DFT results

1. hydrogenated amorphous carbon with 36 atomic percent hydrogen (simulated as C₉₆H₅₄), reaction C=C + HCl → C(Cl)-CH of one molecule with one C=C bond, at one 1.37 Å bond picked for a low product, with the attacked C bonded to 1 H and 2 C, and the double bond's other C to 3 C at angles of 108° and 127° to the bond: PBE0-D3(BJ) on r2SCAN+rVV10 geometries (remark: the glass is a bond-switching model; the highest of 2 saddles) calculated supercell bandgap at the Γ point in the transition state 3.60 eV
2. bridged organosilica glass (SiCOH) with 25% CH₂ and 75% O bridges (simulated as Si₃₂C₁₆O₄₈H₃₂), reaction Si-C + HBr → Si-Br + H-C of one molecule with one Si-C bond, a single typical 1.85 Å bond between the attacked Si (bound to 2 O, 2 C) and the leaving C (bound to 2 H, 2 Si, angles to the bond 109°, 109°, 110°): r2SCAN+rVV10 (remark: the glass is a bond-switching model) calculated band gap Eg at Γ of the pristine host (no molecule present) 5.43 eV, calculated reactant-state energy gap of the cell at the Gamma point (molecule alongside) 5.48 eV, calculated supercell bandgap at the Γ point in the transition state 4.52 eV, calculated Eg (supercell, Γ, product state) 5.36 eV
3. hydrogenated amorphous silicon carbide (SiC:H) with 42% H (modelled as Si40C44H60), reaction Si-CH3 + H2S → Si-SH + CH4 of one molecule with one Si-CH3 bond, at one 1.88 Å bond picked as typical, with the attacked Si bonded to 4 C, and the leaving C to 3 H and 1 Si at angles of 106°, 108° and 120° to the bond: PBE0-D3(BJ) on r2SCAN+rVV10 geometries (remark: the glass is a bond-switching model) calculated band gap Eg at Γ of the pristine host (no molecule present) 4.47 eV, calculated reactant-state energy gap of the cell at the Gamma point (molecule alongside) 4.46 eV, calculated supercell bandgap at the Γ point in the transition state 3.19 eV, calculated Eg (supercell, Γ, product state) 4.44 eV
4. a-SiOCN (11 at.% H, Si₄₀O₄₀N₁₈C₁₀H₁₄ supercell), reaction Si-O + H2S → Si-SH + H-O of one molecule with one Si-O bond, single 1.63 Å bond picked for low TS energy, attacked Si 4-fold coordinated by O, leaving O 2-fold coordinated by Si, bond angle at that O 144°: PBE0-D3(BJ) on r2SCAN+rVV10 geometries (remark: the glass is a bond-switching model) calculated band gap Eg at Γ of the pristine host (no molecule present) 6.46 eV, calculated reactant-state energy gap of the cell at the Gamma point (molecule alongside) 6.25 eV, calculated supercell bandgap at the Γ point in the transition state 6.23 eV, calculated Eg (supercell, Γ, product state) 6.27 eV